Task: estimate the DFT-r2SCAN result for boron nitride (BN) in Amm2, No. 38.
Answer: calculated E_gap 2.16 eV
Experiment gives BN (phase not stated) a band gap of 6.0 eV.

Task: estimate the r2SCAN+U+rVV10 result for Fe3BiO6 in Pbcm, No. 57.
Answer: calculated E_gap 2.13 eV

Task: estimate the DFT-r2SCAN result for Pt7Al3O6 in P-3m1.
Answer: calculated E_gap 0.00 eV

Task: estimate the DFT-HSE06 result for BSe2 in Pnma.
Answer: calculated E_gap 2.69 eV